Simulation summary

Crystal & Symmetry & Case & Functional & Result & measured \\
\hline
W2AgPt & Pmm2 & on the lattice of W2CoPt & DFT-r2SCAN & average nearest-neighbor distance ⟨d$_{NN}$⟩ 2.649 Å; Ag-site bond length averaged over the 12 nearest neighbours 2.721 Å & - \\
zinc-blende CdS & F$\bar{4}$3m, #216 & - & DFT-PBEsol & effective mass of electrons 0.11 m_0 & CdS (P63mc): electron mass 0.2 m_e (0 K) \\